Computed values

When CaZnP (space group C2/m) is calculated with DFT-LDA, the direction-averaged hole mass mh (harmonic mean) is 1.272 m_0. We ran DFT (PBEsol) on Sr2SbH (space group P4/nmm) and found that its direction-averaged hole mass mh (harmonic mean) is 0.507 m_0, its VRH shear modulus G is 28.71 GPa, its VRH Young's modulus is 68.97 GPa, its elastic constant C11 is 72.74 GPa and its elastic constant C12 is 22.57 GPa. We ran AM05 on Ba2CaSrNb2O9 (space group P-3m1) (remark: doubtful) and found that its direction-averaged hole mass mh (harmonic mean) is 1.880 m_0. We ran rev-vdW-DF2 on Na2ZrBr6 (space group Fm-3m) (remark: doubtful) and found that its direction-averaged hole mass mh (harmonic mean) is 1.097 m_0. We ran rVV10 on AlInO2Cl2 (space group Pmm2) and found that its direction-averaged hole mass mh (harmonic mean) is 1.537 m_0, its VRH shear modulus G is 27.12 GPa, its VRH Young's modulus is 67.27 GPa and its polycrystalline Poisson's ratio ν (Hill average) is 0.240. When MgGa2SnN4 (space group I-42m) is calculated with DFT-LDA, the direction-averaged hole mass mh (harmonic mean) is 0.371 m_0. When Zr2SnPtS8 (space group P3m1) is calculated with DFT (r2SCAN), the direction-averaged hole mass mh (harmonic mean) is 2.022 m_0. We ran BEEF-vdW on LiKMoO4 (space group I-4) (remark: doubtful) and found that its direction-averaged hole mass mh (harmonic mean) is 6.035 m_0. When ZnSiN2 (space group R-3m) (+2.4% uniaxial strain along [0001]) is calculated with mBJ, the direction-averaged hole mass mh (harmonic mean) is 0.732 m_0. When Li2RuZnC6N6 (space group Fm-3m) is calculated with DFT-LDA, the direction-averaged hole mass mh (harmonic mean) is 2.027 m_0. When Sn3Ge2SiN8 (space group R3m) is calculated with DFT (r2SCAN), the direction-averaged hole mass mh (harmonic mean) is 0.659 m_0. When CuAu-ordered AgInSe2 (space group P-4m2) is calculated with r2SCAN+D3(BJ)-ATM (remark: doubtful: the gap is so narrow that the bands may be inverted), the direction-averaged hole mass mh (harmonic mean) is 0.104 m_0. When half-Heusler HfPtGe (space group F-43m) is calculated with rSCAN, the direction-averaged hole mass mh (harmonic mean) is 0.314 m_0. When In2SnSi3O11 (space group P1) is calculated with rVV10, the direction-averaged hole mass mh (harmonic mean) is 5.514 m_0, the VRH shear modulus G is 29.25 GPa, the VRH Young's modulus is 74.99 GPa and the polycrystalline Poisson's ratio ν (Hill average) is 0.282. When KSr2Nb3O10 (space group P4/mmm) is calculated with r2SCAN+D3(BJ)-ATM (remark: doubtful), the direction-averaged hole mass mh (harmonic mean) is 2.187 m_0. We ran MGGAC on Hf3TiN4Br4 (space group Pm) and found that its direction-averaged hole mass mh (harmonic mean) is 1.069 m_0. We ran hybrid DFT (HSE06) on MgGeN2 (space group R3m) (remark: doubtful) and found that its direction-averaged hole mass mh (harmonic mean) is 0.714 m_0. When MgAg2SnS4 (space group I-42m) is calculated with r2SCAN+D3(BJ), the direction-averaged hole mass mh (harmonic mean) is 0.469 m_0. We ran rev-vdW-DF2 on TlPbFCl2 (space group P21/m) and found that its direction-averaged hole mass mh (harmonic mean) is 1.058 m_0. When CsKRb2Te2 (space group P-3m1) is calculated with r2SCAN-L, the direction-averaged hole mass mh (harmonic mean) is 0.609 m_0. We ran MVS on hexagonal SrAl2O4 (space group P6322) (remark: doubtful) and found that its direction-averaged hole mass mh (harmonic mean) is 2.095 m_0. We ran DFT-LDA on Sc3InYN5 (space group Imm2) and found that its direction-averaged hole mass mh (harmonic mean) is 0.446 m_0. When Ba2AgP (space group R-3m) is calculated with DFT (PBEsol), the direction-averaged hole mass mh (harmonic mean) is 0.935 m_0, the VRH shear modulus G is 12.39 GPa, the VRH Young's modulus is 31.75 GPa, the elastic constant C11 is 44.00 GPa and the elastic constant C12 is 14.47 GPa. When Cd3Hg2S4Se (space group R3m) is calculated with DFT (r2SCAN), the direction-averaged hole mass mh (harmonic mean) is 0.183 m_0. We ran OFR2 on ordered Mg0.4Zn0.6O (space group I-4m2) and found that its direction-averaged hole mass mh (harmonic mean) is 0.923 m_0. When PbSbO2F (space group P21/m) is calculated with DFT (PBEsol) (remark: doubtful), the direction-averaged hole mass mh (harmonic mean) is 1.387 m_0. We ran AM05 on ScAuS2 (space group P3m1) (remark: doubtful) and found that its direction-averaged hole mass mh (harmonic mean) is 0.464 m_0. When Sb2O2S (space group Pnnm) is calculated with DFT (r2SCAN), the direction-averaged hole mass mh (harmonic mean) is 0.671 m_0 and the maximum phonon frequency at Γ (simulation cell) is 634.1 cm-1. We ran SCAN+rVV10 on PtSn2S3Se3 (space group P3m1) and found that its direction-averaged hole mass mh (harmonic mean) is 1.222 m_0. When Cs4AuAgAs2 (space group C2/m) is calculated with DFT (PBEsol), the direction-averaged hole mass mh (harmonic mean) is 0.907 m_0, the VRH shear modulus G is 6.80 GPa, the VRH Young's modulus is 18.16 GPa, the polycrystalline Poisson's ratio ν (Hill average) is 0.335 and the isotropic aggregate VP is 2.161 km/s. We ran r2SCAN+D3(BJ) on InAlTe3 (space group Cmc21) (remark: doubtful) and found that its direction-averaged hole mass mh (harmonic mean) is 0.504 m_0. We ran DFT (r2SCAN) on Ba3Sr3S2Se4 (space group Cm) and found that its direction-averaged hole mass mh (harmonic mean) is 0.582 m_0 and its mixing energy relative to Ba3SSe2 and Sr3SSe2 in the P-3m1 structure is 21.83 meV per atom.